DFT results

CdTcCl6 (P-31m) by r2SCAN+rVV10 shifted to the HSE06 gap -> photon energy hν at the 1 per micron onset of direct absorption 3.09 eV, calculated absorption onset energy minus bandgap 0.10 eV, photon energy hν at the 10 per micron onset of direct absorption 3.39 eV, absorption coefficient at 589 nm from direct transitions 0.00 per μm, photovoltaic efficiency limit of a 0.5 μm film from direct optical transitions 3.6 %